| compound | symmetry | system | theory | remark | result |
|---|---|---|---|---|---|
| hydroxylated monoclinic HfO2(001), with 7.6 bridging OH per nm², then modified (OH replaced by Cl: 0.9 per nm²) | - | recoil ejection of Cl from the surface, outermost Cl atom with 2 Cl-Hf bonds to the surface, 6.525 eV recoil along the outward surface normal, 1.06 nm² cell, 0 K, single trajectory | r²SCAN molecular dynamics | - | net upward shift of the chlorine atom 8.8 fs into the trajectory 0.52 Å; net upward shift of the chlorine atom 17.8 fs into the trajectory 1.01 Å; net upward shift of the chlorine atom 28.3 fs into the trajectory 1.53 Å; net upward shift of the chlorine atom 38.8 fs into the trajectory 2.02 Å; net upward shift of the chlorine atom 50.8 fs into the trajectory 2.53 Å; net upward shift of the chlorine atom 62.8 fs into the trajectory 3.01 Å |
| WSi2 | I4/mmm | free-standing 1.14 nm thick (110) film, 5 atomic layers, with 5.6 H atoms/nm² adsorbed in an ordered layer on the top face, 300 K, current along [1-10] | RPBE on rescaled r²SCAN geometries | not checked against measurements | Sharvin conductance per unit width 5.86 G₀/nm; G_ballistic/A 0.396 ×10¹⁵ S/m²; ratio of ballistic conductance per cross-sectional area to that of the bulk 2.98; electrical conductivity normalized to the bulk value for the same constant relaxation time 1.57; ballistic conductance relative to the clean film along the same crystal direction 0.906 |
| cyclo[CH₂CH₂CH₂CH₂CH₂CH₂] adsorbed on a Mo/Si-terminated tetragonal MoSi₂(110) slab | - | - | r²SCAN+rVV10//rev-vdW-DF2 | the same calculation in rev-vdW-DF2 missed its lab check on binding energies | ΔG_ads (harmonic approximation, 200 °C, 10 Pa) 0.43 eV; ΔG_ads (harmonic approximation, 300 °C, 10 Pa) 0.66 eV; ΔG_ads (harmonic approximation, 400 °C, 10 Pa) 0.88 eV |
| amorphous Ga-Zn mixed oxide with a molar Ga-to-Zn ratio of 1:5 | - | Zn atom (with a share of the trapped electrons; neighbours O at 1.98, 2.07 and 2.09 Å; nearest metal Zn at 2.54 Å; 1.74 Å from the defect) at an O vacancy (charge 0; the missing O was bonded to 4 Zn; nearest metals Zn at 1.3 Å, Zn at 1.7 Å, Zn at 1.8 Å, Zn at 2.9 Å and Zn at 3.5 Å) | r2SCAN | not checked against measurements; a learned potential made the glass; with the core hole its sign may differ | initial-state Zn 1s core-level shift (CLS) from the mean Zn binding energy in the defect-free film 0.48 eV; Zn 1s binding energy shift in the initial-state approximation, relative to the same atom without the defect 0.78 eV |